First-principles data

Crystal  Symmetry  System  Method  Remark  Result
monoclinic Al<sub>2</sub>Ga<sub>4</sub>P<sub>3</sub>SbAs<sub>2</sub>  #8  -  DFT (LDA)  -  atomic volume 21.8 A^3/atom
beta-Ge<sub>3</sub>N<sub>4</sub>  #176  neutral Ge vacancy defect, N-rich environment, 28 atoms per supercell  PET-OMat-S (machine-learned potential)  -  E<sub>f</sub> 8.62 eV
TiClF  P63/mmc  (11-20) surface, 4.0 Å film  DFT (PBEsol)  doubtful: it includes the strain energy of another functional's geometry  γ<sub>surf</sub> 0.19 J/m²
CuAu-ordered GaSb<sub>0.5</sub>As<sub>0.5</sub>  -  -  DFT (PBE)  -  largest normal-mode wavenumber at the simulation cell's Brillouin-zone center 227.2 cm^-1; alloy formation enthalpy from the F-43m parent compounds GaAs and GaSb 30.80 meV/atom
TiTaSi2  P-6m2  neutral Si vacancy, 36-atom cell  DFT (r2SCAN)  -  mean density of states in a window of roughly ±0.4 eV centred on E<sub>F</sub> 0.535 states/eV per atom
PbBr2  P63mc  sheet, 1 layer  r2SCAN+rVV10  -  CBM effective mass 0.34 m_e
monoclinic Mo<sub>4</sub>Nb<sub>3</sub> (110) surface  #12  13.1 Å thick film  DFT (PBEsol)  -  γ<sub>surf</sub> 3.08 J/m²
monoclinic ordered Sn<sub>0.2</sub>Ge<sub>0.8</sub>Se<sub>0.4</sub>Te<sub>0.6</sub>  #8  -  PET-MAD-S 1.6 (machine-learned potential)  -  wavenumber of the lowest-lying optical phonon at the Brillouin zone centre (negative if imaginary) 41.51 cm^-1
W4SeTe7  Pm  -  HSE06@PBE  -  computed width of the largest electronic gap close to E<sub>F</sub> 1.167 eV; computed HOMO-LUMO gap 1.167 eV
monoclinic ordered Cd<sub>0.375</sub>Zn<sub>0.625</sub>S  #6  -  DFT (LDA)  -  average bond length from Cd to its 4 closest atoms 2.472 Å
TiBr3  R-3  neutral O interstitial, 32-atom cell  DFT (r2SCAN)  -  spin polarization P close to the Fermi level 90.87 %; cell spin magnetic moment 6 μB; largest local spin magnetic moment μ<sub>spin</sub> 0.884 μB
tetragonal VTiO<sub>4</sub>  #119  -  DFT (PBEsol)  -  total magnetic moment per atom 0.16 μ_B/atom
spinel In<sub>2</sub>MgO<sub>4</sub>  -  -  SevenNet-0+D3(BJ) (machine-learned potential)  -  ΔE<sub>f</sub> -1.98 eV atom⁻¹
AgAl  P-6m2  neutral Al vacancy, under +0.8% of biaxial strain in the (0001) plane, 36-atom cell  DFT (LDA)  doubtful  mean density of states in a window of roughly ±0.4 eV centred on E<sub>F</sub> 0.242 states/eV per atom
monoclinic ordered Sn<sub>0.5</sub>GeSi<sub>3.5</sub>C  #8  -  LAK  doubtful: it includes the strain energy of another functional's geometry  alloy formation enthalpy from the Cm parent compounds Ge<sub>3</sub>Si<sub>7</sub>C<sub>2</sub> and Sn<sub>3</sub>Si<sub>7</sub>C<sub>2</sub> 2.244 meV/atom
6H-SiC  -  Ga incorporated on the Si sublattice (site 3 of 3), 1 of 24 replaced  DFT (PBE)  -  a 3.100 Å; c-axis lattice parameter 15.26 Å; ⟨d<sub>NN</sub>⟩ (dopant site, 4-fold coordination) 2.008 Å; change in average atomic volume 0.824 %